Simulation summary

1. gaseous tris(ethylcyclopentadienyl)yttrium (Y(EtCp)3), C atom (bonded to 3 C and Y; one of 3 alike), free gas-phase molecule: PBEsol ΔSCF on r2SCAN+rVV10 geometries (remark: its lab check passed, but lacked some of these elements) C 1s BE (vs. E_vac, one-point calibration to experiment) 289.68 eV, C 1s binding energy shift relative to C bonded to 4 H in gas-phase CH₄ -1.16 eV
2. InGaZnO₄ (amorphous, bare surface), C atom (in C2H5O; bonded to 2 H, O and C) of reacted Si(OEt)4 (split into C6H15O3Si (on O and Zn) and C2H5O (on Zn)), adsorbed at an areal density of 0.86/nm²: r2SCAN ΔSCF on r2SCAN+rVV10 geometries (remark: its lab check passed, but had no case like this; one small patch, and a learned potential made the glass; other products may be lower) carbon 1s ionisation energy referred to the adsorbate-free surface's vacuum level after calibration against a single measured line 291.87 eV
3. hydroxylated monoclinic HfO2(-111), with 2.3 terminal OH and 2.3 bridging OH per nm², C atom (bonded to 3 H and N; one of 3 alike) of intact adsorbed Hf(NEtMe)4, coverage 0.76 per nm²: PBEsol ΔSCF on r2SCAN+rVV10 geometries (remark: its lab check passed, but had no case like this) carbon 1s ionisation energy referred to the adsorbate-free surface's vacuum level after calibration against a single measured line 290.22 eV
4. α-cristobalite SiO₂(101) surface with 4.9 single silanol groups per nm², C atom (in C16H41HfN4; bonded to 3 H and C; 3.0 Å above the adsorbate-free surface's top heavy atom; one of 7 alike) of reacted Hf(NEt2)4 (turned into C16H41HfN4 (with H from the slab, on O)), adsorbed at an areal density of 0.61/nm²: r2SCAN ΔSCF on r2SCAN+rVV10 geometries (remark: its lab check passed, but had no case like this; other products may be lower) carbon 1s ionisation energy referred to the adsorbate-free surface's vacuum level after calibration against a single measured line 289.78 eV
5. bare Mo(110), C atom (bonded to 3 H and C) of intact adsorbed EtI, coverage 0.89 per nm²: r2SCAN ΔSCF on r2SCAN+rVV10 geometries (remark: its lab check passed, but had no case like this; at best metastable, as a reacted form is lower) E_B(C 1s) (E_F = 0, calibrated to one experimental line) 284.69 eV
6. clean Si(100)-p(2×2) surface with asymmetric dimers, C atom (bonded to 3 H and C; one of 2 alike) of intact adsorbed iPrOH, adsorbed at an areal density of 0.85/nm²: PBEsol ΔSCF on r2SCAN+rVV10 geometries carbon 1s ionisation energy referred to the adsorbate-free surface's vacuum level after calibration against a single measured line 290.45 eV
7. Ru(0001), with a full layer of H in fcc hollows, C atom (in C6H12; bonded to 2 H and 2 C; one of 2 alike) of reacted 3-hexyne (turned into C6H11 (with H from the slab, on H and Ru)), coverage 0.99 per nm²: PBEsol ΔSCF on r2SCAN+rVV10 geometries (remark: its lab check passed, but had no case like this; other products may be lower) E_B(C 1s) (E_F = 0, calibrated to one experimental line) 284.24 eV
8. bare α-Al2O3(0001), C atom (bonded to 3 H and Si; one of 3 alike) of intact adsorbed SiMe3Cl, coverage 0.73 per nm²: PBEsol ΔSCF on r2SCAN+rVV10 geometries (remark: its lab check passed, but had no case like this; at best metastable, as a reacted form is lower) carbon 1s ionisation energy referred to the adsorbate-free surface's vacuum level after calibration against a single measured line 289.77 eV
9. NH₂/NH-terminated a-Si₃N₄ (4.3 NH₂ nm⁻², 4.3 NH nm⁻²), C atom (bonded to H, O and C, and to N of the surface) of intact adsorbed MeCHO, adsorbed at an areal density of 0.86/nm²: PBEsol ΔSCF on r2SCAN+rVV10 geometries (remark: its lab check passed, but had no case like this; one small patch, and a learned potential made the glass; the surface is metastable, as it has a lower form; at best metastable, as a reacted form is lower) carbon 1s ionisation energy referred to the adsorbate-free surface's vacuum level after calibration against a single measured line 291.06 eV
10. gaseous bis(1-dimethylamino-2-methyl-2-propoxo)germanium (Ge(dmamp)2), C atom (bonded to 3 H and N; the lower in binding energy of 2 such; one of 2 alike), free gas-phase molecule: HSE06 ΔSCF on r2SCAN+rVV10 geometries C 1s BE (vs. E_vac, one-point calibration to experiment) 290.87 eV, C 1s binding energy shift relative to C bonded to 4 H in gas-phase CH₄ 0.03 eV
11. clean Ir(111) surface, C atom (in C8H13Pt; bonded to 3 C) of the adsorbed product of the step Pt(MeCp)Me3 → Pt(MeCp)Me2* + Me*, adsorbed at an areal density of 0.98/nm²: r2SCAN ΔSCF on r2SCAN+rVV10 geometries (remark: its lab check passed, but had no case like this; the product may have lower forms) E_B(C 1s) (E_F = 0, calibrated to one experimental line) 283.49 eV
12. gaseous (tert-butylimido)tris(diethylamido)tantalum (Ta(NtBu)(NEt2)3), C atom (bonded to 2 H, N and C; one of 6 alike), free gas-phase molecule: RPBE ΔSCF on r2SCAN+rVV10 geometries (remark: its lab check passed, but lacked some of these elements) C 1s BE (vs. E_vac, one-point calibration to experiment) 290.60 eV, C 1s binding energy shift relative to C bonded to 4 H in gas-phase CH₄ -0.24 eV
13. monoclinic-phase HfO₂(001) capacitor with TaC(001) electrodes, C atom (bonded to 5 Ta at 2.16 to 2.31 Å; in the electrode's outer plane) in a stack: LAK ΔSCF on r2SCAN geometries (remark: atoms' shifts narrowly missed their lab check; one small model of the interface) E_B(C 1s) relative to E_F, calibrated to one measured peak 282.31 eV, C 1s core-level shift relative to the mean binding energy inside the electrode -0.72 eV
14. bare NiSi(010), in the setting Pnma, whose b is the shortest axis, C atom (in CH3; bonded to 3 H, and to Si of the surface) of reacted AlMe3 (split into C2H6Al (on Ni and Si) and CH3 (on Si)), coverage 0.89 per nm²: RPBE ΔSCF on r2SCAN+rVV10 geometries (remark: its lab check passed, but had no case like this; the thin slab distorts; the surface is metastable, as it has a lower form; other products may be lower) E_B(C 1s) (E_F = 0, calibrated to one experimental line) 283.59 eV
15. gaseous N,N'-diisopropylacetamidine (HiPr-amd), C atom (bonded to 3 H and C; C-C 1.52 Å; one of 2 alike), isolated molecule: r2SCAN ΔSCF on r2SCAN+rVV10 geometries C 1s BE (vs. E_vac, one-point calibration to experiment) 289.87 eV, C 1s binding energy shift relative to C bonded to 4 H in gas-phase CH₄ -0.97 eV, initial-state component of the C 1s binding energy shift with respect to C coordinated by 4 H atoms in gaseous CH₄ -0.19 eV, core-hole screening part of the C 1s CLS relative to C coordinated to 4 H in an isolated CH₄ molecule -0.78 eV
16. clean Co(0001) surface, C atom (bonded to 2 H, C and S) of intact adsorbed EtSH, adsorbed at an areal density of 1.19/nm²: PBEsol ΔSCF on r2SCAN+rVV10 geometries (remark: its lab check passed, but had no case like this; at best metastable, as a reacted form is lower) E_B(C 1s) (E_F = 0, calibrated to one experimental line) 285.09 eV